BaNi3Au2 (P6/mmm); DFT-r2SCAN; average Bader charge of Ba: 1.27 e; average Bader charge of Ni: 0.03 e; average Bader charge of Au: -0.68 e
cubic Ca3Ru4Si4 (No. 217); DFT-r2SCAN; ΔH_f: -0.71 eV per atom
Sc2Zn2Ge3 (C2/m); DFT-r2SCAN; density of states at the Fermi level: 0.30 per eV per atom
orthorhombic SrAu2Ga5 (No. 71); DFT-r2SCAN; ε″ (interband, 3 eV): 13; ε″ (interband, 5 eV): 4.2